{"formula": "hexagonal Mg-Y-Tl compound MgYTl", "sg": "P-62m, #189", "case": "Al(Mg), 16.7% Al", "xc": "r²SCAN", "lattice parameter a [Å]": 7.506, "cell parameter along the c axis [Å]": 4.606, "average nearest-neighbor distance at the 12-coordinate dopant site [Å]": 3.250, "relative change in mean atomic volume [%]": -1.054}
{"formula": "wurtzite CdS", "case": "In(Cd), 1 in 18", "xc": "PBEsol", "lattice parameter a [Å]": 4.131, "cell parameter along the c axis [Å]": 6.744, "average nearest-neighbor distance at the 4-coordinate dopant site [Å]": 2.538, "relative change in mean atomic volume [%]": 1.002}